Calculated properties

When dissociative electron capture by P(CF3) to form P + CF3⁻ in the gas phase is calculated with ωB97M-V//ωB97X-D3(BJ) (remark: not checked against measurements), the thermochemical threshold energy at 0 K is 0.89 eV.

We ran B2GP-PLYP-D3(BJ)//ωB97X-D3(BJ) on the polar dissociation of an isolated GaOF molecule to GaO⁺ and F⁻ by electron impact (remark: not checked against measurements) and found that its thermochemical threshold energy at 0 K is 11.36 eV.

When the gas-phase electron-impact dissociative ionization e + Rh(O)H → RhH⁺ + O + 2e is calculated with r²SCAN-D4//ωB97X-D3(BJ) (remark: not checked against measurements), the thermochemical threshold energy at 0 K is 12.85 eV.

When the gas-phase ion-pair formation e⁻ + In(MeCp)Me → In(MeCp)⁺ + CH3⁻ + e⁻ is calculated with ωB97M-V//ωB97X-D3(BJ) (remark: not checked against measurements; a structure keeps a stray imaginary mode), the thermochemical threshold energy at 0 K is 7.70 eV.

We ran CCSD(T)//ωB97X-D3(BJ) on the dissociative attachment process e + CF3OH → H⁻ + CF3O in the gas phase (parent molecule: trifluoromethanol) (remark: not checked against measurements) and found that its thermochemical threshold energy at 0 K is 4.35 eV.

We ran PBE0-D3(BJ)//ωB97X-D3(BJ) on the dissociative attachment process e + SbFBr2 → F⁻ + SbBr2 in the gas phase (remark: not checked against measurements) and found that its thermochemical threshold energy at 0 K is 1.17 eV.

We ran r²SCAN-D4//ωB97X-D3(BJ) on the gas-phase dissociative electron attachment e⁻ + ZrF(NMe2) → Zr(NMe2)⁻ + F (remark: not checked against measurements; a ground state's spin is unsure) and found that its thermochemical threshold energy at 0 K is 6.34 eV.

When the gas-phase ion-pair formation e⁻ + AlH2 → AlH⁺ + H⁻ + e⁻ is calculated with B2GP-PLYP-D3(BJ)//ωB97X-D3(BJ) (remark: not checked against measurements), the thermochemical threshold energy at 0 K is 9.64 eV.

We ran r²SCAN-D4//ωB97X-D3(BJ) on the gas-phase EI fragmentation pathway SiClI3 + e⁻ → SiI3 + Cl⁺ + 2e⁻ (remark: not checked against measurements) and found that its thermochemical threshold energy at 0 K is 17.17 eV.

We ran PBE0-D3(BJ)//ωB97X-D3(BJ) on the gas-phase EI fragmentation pathway LaCl2Br + e⁻ → LaCl2 + Br⁺ + 2e⁻ (remark: not checked against measurements) and found that its thermochemical threshold energy at 0 K is 16.37 eV.

When the gas-phase dissociative ionization e⁻ + InCl(OMe) → In(OMe) + Cl⁺ + 2 e⁻ is calculated with ωB97M-V//ωB97X-D3(BJ) (remark: not checked against measurements), the thermochemical threshold energy at 0 K is 15.00 eV.

We ran B2GP-PLYP-D3(BJ)//ωB97X-D3(BJ) on the gas-phase dissociative ionization e⁻ + GeCl2(NMe2) → GeCl(NMe2)⁺ + Cl + 2 e⁻ (remark: not checked against measurements) and found that its thermochemical threshold energy at 0 K is 10.35 eV.